Computed values

compound & theory & D_calc [g/cm3] & nearest-neighbor distance averaged over all atoms [Å] & unit cell dimension a [Å] & mean distance between the bromine site and the 8 closest atoms [Å] & experiment \\
\hline
CsCl-type cesium bromide & GGA-PBE & 4.183 & 3.800 & 4.388 & 3.800 & density = 4.44 g/cm³ (cubic), a = 4.296 Å (CsCl type) \\